Calculated properties

We ran r²SCAN+rVV10 on Na2Al2Sb3 [No. 14] and found that its electron mass (along b) is 0.16 m_e, its electron mass (along a) is 0.70 m_e and its electron mass (along c) is 1.6 m_e.